Simulation summary

cubic elemental tantalum (space group #229), point defect Bᵢ, most favorable position, B 6-fold coordinated by Ta
functional: r2SCAN
minimum B-Ta distance: 2.10 Å
B offset from the nearest ideal Ta position: 1.65 Å